Simulation summary

At the HSE06 level, the (110) surface of Sc5Pd4Al (P4/mmm) (4.6 Å film) shows a calculated band gap of 0.00 eV. According to optPBE-vdW, Mg3Al (Fmmm) has a volume of 21.1 Å³ per atom.